Simulation summary

The reaction Si-O + HF → Si-F + H-O of one molecule with one Si-O bond in amorphous SiOₓ with x = 1.5 (modelled as Si44O66) (at one 1.66 Å bond picked for a low transition state, with the attacked Si bonded to 3 O and 1 Si, and the leaving O to 2 Si at an angle of 121° to the bond) was studied in r2SCAN+rVV10 (remark: this method missed its lab check on reaction energies; the glass is a bond-switching model), where its reaction free energy (25 °C, 1 bar of each gas) equals 0.08 eV, its reaction free energy (400 °C, 1 bar of each gas) equals 0.63 eV and its reaction free energy (900 °C, 1 bar of each gas) equals 1.32 eV.
A Pt atom (bonded to 6 C, and to Ru of the surface) of intact adsorbed Pt(MeCp)Me3 on bare Ru(0001) (coverage 0.99 per nm²) was studied in PBEsol ΔSCF on r2SCAN+rVV10 geometries (remark: not checked against measurements; partly dissociated, with a bond stretched by over 18%; at best metastable, as a reacted form is lower; less sure for a transition metal in a compound), where its core-level Pt 4f7/2 binding-energy shift (relative to Pt bonded to 8 C in gaseous Pt(MeCp)Me3, after adding the adsorbate-free surface's work function) equals -0.76 eV.
The reaction O-H* + Ru(C6H6)(chd) → O-Ru(C6H6)(chd·H)* (Ru(C6H6)(chd) = (benzene)(1,3-cyclohexadiene)ruthenium) on SiOCH model surface of methylated a-SiO$_2$ (2.8 Si-CH$_3$/nm², 1.4 OH/nm²) (1.45 nm² periodic slab, gas held at 10 Pa) was studied in transition-state theory on optB88-vdW//r2SCAN+rVV10 (remark: r2SCAN+rVV10 missed its lab check on sticking probabilities; a lower path may exist; one patch of a glass that a learned potential made; the slab may have a lower form), where its E$_a$(from adsorbed state, 250 °C) in the Arrhenius rate law equals 0.91 eV, its log10 of the rate constant from the adsorbed state in s⁻¹ at 250 °C equals 2.9, its log10 of the reverse rate constant in s⁻¹ at 250 °C equals 4.8 and its log10(forward TOF / s⁻¹) at 250 °C, without the back reaction equals -2.9.
Within r2SCAN-D4//ωB97X-D3(BJ), gas-phase ligand exchange between GaF$_3$ and Si$_2$H$_6$ to form GaHF$_2$ and SiH$_3$SiH$_2$F (remark: not checked against measurements) is found to have an enthalpy barrier at 298 K with respect to the free reactants on the singlet potential energy surface of -4.1 kJ mol⁻¹.
Within ωB97M-V//ωB97X-D3(BJ), the gas-phase dissociative electron attachment e⁻ + CH2F → CH2 + F⁻ (remark: not checked against measurements) is found to have a thermochemical threshold E$_{th}$(0 K) of 1.83 eV.
Within r2SCAN+rVV10, an isolated slab with 6 metal-atom layers built from bulk P21/c HfO$_2$ in the (100) orientation (after adsorption of 2 HF per 27 Å² on each of the two surfaces) (remark: not checked against measurements) is found to have a cation-plane spacing d(1–2), numbered from the outermost plane, mean of top and bottom of 2.247 Å, a cation-plane spacing d(2–3), numbered from the outermost plane, mean of top and bottom of 2.782 Å and a cation-plane spacing d(3–4), numbered from the outermost plane, mean of top and bottom of 2.242 Å.
the decomposition of adsorbed RhF to Rh and F adatoms on Rh(111) precovered with 15.9 × 10¹⁴ Si atoms/cm² (cell cross-section 1.01 nm^2) was studied in RPBE//rev-vdW-DF2 (remark: this method puts whole depositions too far uphill), where its Δ$_r$E for separately adsorbed species equals -0.58 eV.
Mn substituting for Ru at the Σ3 (111)[1$\bar{1}$0] symmetric tilt grain boundary in RuAl with the CsCl structure (1 solute atom per 0.62 nm²) was studied in PBEsol (remark: not checked against measurements; the fracture surfaces are metastable), where its Δ(2γ_int) per solute atom in the Rice-Wang model, solute at its most stable site on either fracture surface (negative = embrittling) equals -0.95 eV.
Within r2SCAN + a Boltzmann-Landauer line model, a polycrystalline C54 TiSi2 interconnect line with a 1 nm nonconducting liner (trench twice as deep as wide, 295 K, diffuse walls, grains as long as the conductor is wide) (remark: not checked against measurements; some of the line model's inputs missed their lab checks; the comparison may favor copper) is found to have a resistance normalised to a Cu line with a 2 nm liner, 10 nm wide trench of 2.90, a resistance normalised to a Cu line with a 2 nm liner, 20 nm wide trench of 4.19 and a resistance normalised to a Cu line with a 2 nm liner, 50 nm wide trench of 5.31.
The reaction O(g) → O(surface) on initially bare W(110), after adsorbing 1.2 O per nm² (0.85 nm² cell) was studied in r2SCAN+rVV10 (remark: this method missed its lab check), where its average reaction energy from zero to this coverage equals -7.33 eV.
Within RPBE on rescaled r2SCAN geometries, a free-standing 2.22 nm thick (111) film of Ir (space group Fm$\bar{3}$m) (10 monolayers) (remark: this method missed its lab check on elements' work functions) is found to have a workfunction ϕ of 5.35 eV.
Within ωB97M-V/SMD//B3LYP-D4 with no outer waters, aqueous [SiO2(C6H5O)(OH)]²⁻ (tetrahedral, singlet, ligand bound by 1 phenolic O; ligand, in any protonation state: phenolate) is found to have a HOMO energy level (E$_{HOMO}$) of -8.163 eV, an ε$_{LUMO}$ (orbital may be diffuse) of 0.990 eV, a gas-to-solution transfer energy (continuum solvent model) of -936.8 kJ mol⁻¹ and a dipole moment about the center of mass of 20.87 D.
Within r²SCAN, an O atom (bonded to 2 In and 2 Zn at 1.97 to 2.19 Å) in non-crystalline In–Ga–Zn oxide with [In]:[Ga]:[Zn] = 1:1:4 (defect-free, melt-quenched sample 2) (remark: such values missed their lab check; a learned potential made the glass) is found to have a ¹⁷O quadrupolar coupling constant C_Q of 1.81 MHz and an EFG asymmetry parameter η of 0.41.
The I1 stacking fault on (0001) in AlN (space group P63mc) (under 3% tensile strain along the plane's normal, counting the work against that constant stress) was studied in HSE06 on r2SCAN geometries, where its change in electron potential energy across the fault in the direction of the cation face equals -0.208 eV.
Sb on Sn's site next to a vacancy of O in rutile SnO2 (space group P42/mnm) (charge +1, atom: O with 2 Sn at 2.04 to 2.07 Å and 1 Sb at 2.13 Å, 2.1 Å from the defect) was studied in r2SCAN ΔSCF (remark: such values missed their lab check), where its ΔE$_B$(O 1s) relative to the perfect crystal equals 0.18 eV, its initial-state term of ΔE$_B$(O 1s) (defective minus perfect crystal) equals 0.54 eV and its final-state contribution to the O 1s core-level shift relative to the perfect crystal equals -0.36 eV.
An O atom (bonded to 3 In at 2.05 to 2.11 Å) in non-crystalline In–Ga–Zn oxide with [In]:[Ga]:[Zn] = 5:1:3 (defect-free, melt-quenched sample 4) was studied in LAK on r2SCAN geometries (remark: such values missed their lab check; a learned potential made the glass), where its ¹⁷O quadrupolar coupling constant C_Q equals 5.46 MHz.
Within HSE06, W on Ga's site in zinc-blende GaAs (space group F-43m) (remark: spin-orbit coupling matters here, and is left out; less sure for a partly filled d or f shell) is found to have a (+/0) charge transition level above the VBM of 0.89 eV and a (+/0) charge transition level below the CBM of 0.46 eV.
Within r²SCAN, an O atom (bonded to 3 In and 1 Zn; to 2 In, 1 Ga and 1 Zn without the defect; 2.05 Å from the defect) at an O vacancy (charge +2; the missing O was bonded to 3 In; nearest metals In at 2.1 Å, In at 2.2 Å, In at 2.2 Å, Zn at 3.0 Å and In at 3.2 Å) in amorphous InGaZnO$_4$ (remark: such values missed their lab check; a learned potential made the glass) is found to have a ¹⁷O quadrupolar coupling constant C_Q of 2.54 MHz and an EFG asymmetry parameter η of 0.67.
Within PBEsol, Cu vacancy in CuAl2 (space group I4/mcm) (remark: the same calculation in r2SCAN missed its lab check on diffusion in compounds) is found to have an effective defect formation energy in the stoichiometric compound at 300 °C of 0.84 eV.
An O atom (bonded to 1 Ga at 1.82 Å, 2 Zn at 2.04 to 2.09 Å and 1 In at 2.11 Å; 6.9 Å into the amorphous In3GaZn2O8 from the interface) in a stack of amorphous HfO$_2$ on an amorphous In$_3$GaZn$_2$O$_8$ substrate was studied in r2SCAN ΔSCF on HSE06 geometries (remark: atoms' shifts narrowly missed their lab check; one small model of the interface), where its O 1s binding energy shift relative to the average inside the amorphous In$_3$GaZn$_2$O$_8$ equals 0.29 eV.
MoO2Cl2 adsorbed on w-CoO(0001) with a bridging OH density of 5.7 × 10¹⁴ cm⁻² (Co native oxide model) (simulation cell cross-section 1.40 nm²) was studied in HSE06-D3(BJ)//r2SCAN+rVV10 (remark: not checked against measurements; includes a rearrangement of the surface), where its molecular adsorption energy (negative if bound) equals -3.09 eV.
the gas-phase dissociative electron attachment e⁻ + SiH2(SMe) → SiH2⁻ + SMe was studied in B2GP-PLYP-D3(BJ)//ωB97X-D3(BJ) (remark: not checked against measurements), where its thermochemical threshold E$_{th}$(0 K) equals 1.74 eV.
The reaction Mo(cht)(CO)2* + H2 → Mo(cht)(CO)2(H2) (which leaves the surface) on amorphous Si$_3$N$_4$ slab with coverages of 4.3 NH$_2$ nm⁻² and 4.3 NH nm⁻², holding the Mo(cht)(CO)$_2$ fragment left when Mo(cht)(CO)$_3$ loses CO (simulation cell cross-section 1.16 nm²) was studied in r2SCAN+rVV10 (remark: one patch of a glass that a learned potential made; the slab has a lower form), where its d$_{TS}$(Mo–H) of the bond formed in the reaction equals 2.32 Å, its Mo–N separation at the saddle point for the bond that breaks equals 2.89 Å, its minimum possible magnitude of the transition state's imaginary frequency equals 175 cm⁻¹ and its ZPE contribution to the energy of the transition state measured from the separated reactants equals 0.08 eV.
Within ωB97M-V//ωB97X-D3(BJ), the post-reactive complex for Ta(CH$_3$)$_3$Cl$_2$ + Al(CH$_3$)$_3$ → Ta(CH$_3$)$_4$Cl + Al(CH$_3$)$_2$Cl (ligand exchange, gas phase) (singlet state) (remark: not checked against measurements) is found to have a H$_{rel}$ (298 K, separated reactants as zero) of -68.3 kJ mol⁻¹.
Sr- and Mo-codoped o-ZrO$_2$ (Pca2₁), Sr at 3.12% and Mo at 3.12% of the cation sublattice (stress-free, Zr$_{30}$SrMoO$_{64}$ SQS supercell, one configuration) was studied in r2SCAN+rVV10 (remark: not checked against measurements), where its unit-cell parameter a equals 5.286 Å, its b-axis lattice parameter equals 5.074 Å and its unit-cell dimension along the c axis equals 5.099 Å.
Within PBEsol on rescaled r2SCAN geometries, a free-standing 1.23 nm thick (111) film of CoSi$_2$ (space group Fm$\bar{3}$m) (12 atomic planes, both sides ending in Si 0.77 Å above the adjacent Co plane as cut, ordered F overlayer adsorbed on the upper side at 8.2 atoms nm⁻², current in the [10$\bar{1}$] direction at 300 K) (remark: not checked against measurements) is found to have a ballistic conductance per unit width of 11.0 G₀/nm, a ballistic conductance per unit cross-sectional area of 0.697 ×10¹⁵ S/m², a Sharvin conductance per unit area relative to the bulk value of 0.867, a ratio of electrical conductivity to that of the bulk for a common constant relaxation time of 0.690 and a ballistic conductance ratio G/G$_{clean}$ (same crystallographic direction) of 0.815.
Within CCSD(T)//ωB97X-D3(BJ), the dissociative attachment process e + SeBr(NH$_2$) → Br + Se(NH$_2$)⁻ in the gas phase (remark: not checked against measurements) is found to have a thermochemical threshold E$_{th}$(0 K) of 0.66 eV.
A free-standing 1.03 nm diameter [001] nanowire of WSi$_2$ (space group I4/mmm) (wire stoichiometry W$_{16}$Si$_{32}$, 48 atoms in the 1D unit cell, temperature 300 K, axial current flow) was studied in PBEsol on rescaled r2SCAN geometries (remark: not checked against measurements), where its Sharvin conductance equals 6.28 G₀, its ballistic conductance per unit cross-sectional area equals 0.590 ×10¹⁵ S/m², its Sharvin conductance per unit area relative to the bulk value equals 3.92 and its ratio of electrical conductivity to that of the bulk for a common constant relaxation time equals 2.27.
Within rev-vdW-DF2//r2SCAN+rVV10, the etch step (*Si)Si(OH)3 + HF(g) → *SiH + SiF(OH)3(g) (HF breaking the last Si-Si back bond; once the site has reacted with 2 H2O) on mono-H-terminated Si(100)-(2×1) (one H bonded to each dimer atom) (1.18 nm^2 surface supercell) (remark: not checked against measurements) is found to have an energy of adsorption before the reaction step (negative if bound) of -0.45 eV, an E$_{rxn}$, isolated reactants to isolated products of -1.41 eV, an energy of the adsorbed products relative to the separated reactants, before desorption of -1.79 eV and a desorption energy of the gaseous reaction product of 0.38 eV.
Within PBE0-D3(BJ), gaseous Hf(GeH3)Cl3 is found to have a molecular dipole moment of 0.73 D, an E(HOMO) of -7.76 eV, a calculated HOMO/LUMO gap, ΔE$_H$-L of 5.36 eV, an E$_{ZPE}$ of 68.2 kJ mol⁻¹, a standard-state entropy at 298 K of 421 J/(mol K) and a harmonic wavenumber of the strongest infrared band of 773 cm⁻¹.
Within PBEsol on rescaled r2SCAN geometries, a free-standing 0.44 nm diameter [100] nanowire of Mo (space group Im-3m) (3 atoms per repeat, 300 K, current along the wire) (remark: not checked against measurements; partly reconstructed from the ideal cut) is found to have a Sharvin conductance of 1.66 G₀, a ballistic conductance per unit cross-sectional area of 0.878 ×10¹⁵ S/m², a Sharvin conductance per unit area relative to the bulk value of 0.669, a ratio of electrical conductivity to that of the bulk for a common constant relaxation time of 0.238 and a percentage of ballistic conductance carried by majority-spin electrons of 48 %.
bixbyite In$_2$O$_3$ was studied in r2SCAN + Boltzmann transport (3- and 4-phonon scattering) (remark: not checked against measurements), where its κ$_{ph}$ at 300 K for monoisotopic material equals 13.4 W/m·K.